First-principles data

crystal  system  method  remark  result
fcc Rh(111) junction with an N areal density of 3.6 × 10¹⁸ m⁻² between the two Rh leads  stack given from the bottom upwards, close-packed rows parallel, two leads in alignment  r²SCAN  this method missed its lab check; an idealized interface; it has moments that may be an artifact  work of separation W_sep at the weakest plane 3.25 J m⁻²
the Σ5 (110)/(7-10)[001] asymmetric tilt grain boundary in fcc Al  -  RPBE  not checked against measurements  work of separation 1.33 J m⁻²
fluorite-type CoSi2(111)/O (14.7 nm⁻²)/CoSi2(111) junction with both leads Si-terminated  bottom to top, close-packed rows parallel, leads twinned  RPBE  the same calculation in r2SCAN missed its lab check; an idealized interface; the parted faces rebuild  work of separation W_sep at the weakest plane 0.73 J m⁻²
(20-25) twin boundary in WC-type TaN  -  r²SCAN  not checked against measurements  work of separation 4.80 J m⁻²
the Σ59 (553)[1-10] symmetric tilt grain boundary in CsCl-type NiAl  -  r²SCAN  not checked against measurements  work of separation 3.21 J m⁻²
Σ41 (910)[001] symmetric tilt grain boundary in bcc Ta  -  RPBE  not checked against measurements; a lower structure may exist  work of separation 3.86 J m⁻²
7.9 B atoms per nm² between two CsCl-type RuAl(110) crystals  stacking from bottom to top, close-packed rows parallel  GGA-PBEsol  the same calculation in r2SCAN missed its lab check; an idealized interface  work of separation W_sep at the weakest plane 4.75 J m⁻²
fcc Ir(111) junction with an B areal density of 6.9 × 10¹⁸ m⁻² between the two Ir leads  bottom to top, close-packed rows parallel, leads twinned  RPBE  the same calculation in r2SCAN missed its lab check; an idealized interface  work of separation W_sep at the weakest plane 3.92 J m⁻²
asymmetric Σ3 (771)/(113) tilt boundary about [1-10] in face-centred cubic copper  -  RPBE  not checked against measurements  work of separation 2.33 J m⁻²
Σ79 (10 7 3)[-111] symmetric tilt grain boundary in bcc Mo  -  RPBE  not checked against measurements  work of separation 3.72 J m⁻²
[010](501) symmetric tilt grain boundary in C11b-type WSi2  -  GGA-PBEsol  not checked against measurements  work of separation 4.17 J m⁻²
(011) TB in monoclinic ZrO2  -  GGA-PBEsol  not checked against measurements; the cut leaves faces that lie above the crystal's plain ones; may depend on the cell's size  work of separation 2.73 J m⁻²
Σ13 (431)[-111] symmetric tilt grain boundary in L12 Al3Sc  -  r²SCAN  not checked against measurements  work of separation 2.08 J m⁻²
(10-13)[1-210] STGB in hcp Hf  -  GGA-PBEsol  not checked against measurements  work of separation 3.77 J m⁻²
the Σ5 (430)/(100)[001] asymmetric tilt grain boundary in bcc Nb  -  r²SCAN  not checked against measurements; may depend on the cell's size  work of separation 3.56 J m⁻²
the (10-16)[1-210] symmetric tilt grain boundary in hcp Re  -  GGA-PBEsol  not checked against measurements; may depend on the cell's size  work of separation 5.48 J m⁻²
Σ51 (117)[1-10] symmetric tilt grain boundary in rock-salt ZrN  -  RPBE  not checked against measurements; the cut leaves faces that lie above the crystal's plain ones  work of separation 1.79 J m⁻²
(21-34) twin boundary in A3 Ru  -  RPBE  not checked against measurements  work of separation 4.08 J m⁻²
Σ7 (321)[-111] symmetric tilt grain boundary in bcc W  -  GGA-PBEsol  not checked against measurements  work of separation 5.28 J m⁻²
Σ15 (5-12)[11-2] symmetric tilt grain boundary in fluorite NiSi2  -  r²SCAN  not checked against measurements  work of separation 2.07 J m⁻²
the (431) twin boundary in θ-CuAl2  -  r²SCAN  not checked against measurements  work of separation 2.09 J m⁻²